Aurivillius-phase strontium bismuth tantalum oxide [Cmc2_1], magnesium interstitial (Mg_i) by r2SCAN with HSE06 band edges (remark: a further charge may be stable; a lower state may be missing) -> highest stable charge q 2 e, minimum stable charge q_min 0.00 e